DFT results

With PBEsol+DMFT, we obtain for Y<sub>3</sub>Fe<sub>2</sub>In [P4/mmm, No. 123] a largest screened d-shell local moment in the paramagnetic phase of 1.371 μB, a largest instantaneous d-shell moment m<sub>inst</sub> of 2.113 μB and a quasiparticle mass renormalisation of 2.468.
With optB88-vdW, we obtain for Pt10SnGe [P-1] an E<sub>form</sub> of -0.07 eV/atom.
Calculations on MgYIr<sub>4</sub> [F-43m, No. 216] with PBEsol yield a density of states within about 0.2 eV of the Fermi energy of 0.915 states/eV per atom, a Voigt–Reuss–Hill shear modulus of 70.26 GPa, a Young's modulus (Voigt–Reuss–Hill average) of 190.1 GPa, an elastic tensor component C<sub>11</sub> of 270.0 GPa, an elastic tensor component C<sub>12</sub> of 188.4 GPa and an elastic tensor component C<sub>44</sub> of 101.0 GPa.
Calculations on YCuSe<sub>2</sub> [C2/m, No. 12] with GW (G0W0@r2SCAN) yield a calculated band gap E<sub>g</sub> of 1.84 eV.
With r2SCAN, we obtain for PtPdCo<sub>4</sub> [F-43m, No. 216] a net magnetization of 1.42 Bohr magnetons per atom.
With r2SCAN, we obtain for HgZn<sub>4</sub>Se<sub>2</sub>Te<sub>3</sub> [R3m, No. 160] (+2.4% strain along the [11-20] axis, no transverse cell relaxation) an average nearest-neighbor distance of 2.591 angstrom, a shortest bond length from Se to its first coordination sphere of 2.468 angstrom and a maximum first-shell bond length around selenium of 2.657 angstrom.
With SevenNet-l3i5 (machine-learned potential), we obtain for HfAu<sub>2</sub>Ga [P4/mmm, No. 123] (remark: doubtful: it relaxed to a cell whose proportions differ from the given one's by over 8%) an atomic volume of 18.3 A^3/atom.
With r2SCAN, we obtain for Cu2ZnSnS2Te2 [Fmm2] (at 4 GPa) an atomic volume of 22.7 A^3/atom.
With MACE-MPA-0 (machine-learned potential), we obtain for B<sub>3</sub>AlP<sub>3</sub>As [Amm2, No. 38] (under 3 GPa pressure) a lowest optical-branch frequency at the BZ center (negative for an imaginary mode) of 89.12 cm⁻¹.
With SevenNet-0 (machine-learned potential), we obtain for Ba<sub>2</sub>SrMgO [P4/mmm, No. 123] an E<sub>form</sub> of -1.09 eV/atom.
With PBEsol, we obtain for Al<sub>5</sub>P<sub>2</sub>As<sub>3</sub> [R3m, No. 160] an elastic tensor component C<sub>13</sub> of 41.27 GPa, an elastic tensor component C<sub>33</sub> of 150.7 GPa, an elastic tensor component C<sub>44</sub> of 36.89 GPa, a Voigt-Reuss-Hill Poisson ratio ν<sub>VRH</sub> of 0.272, a calculated Vickers hardness (empirical relation) of 6.329 GPa and a longitudinal sound velocity v<sub>l</sub> (polycrystalline) of 6.459 km s⁻¹.
With PBEsol, we obtain for GaAl<sub>3</sub>N<sub>3</sub>As [Pm, No. 6] (+0.8% uniaxial strain parallel to [100]) a density of states within about 0.2 eV of the Fermi energy of 0.076 states/eV per atom, a strain energy of 0.588 meV per atom and a longitudinal stress in uniaxial tension (+) or compression (−) of 1.822 GPa.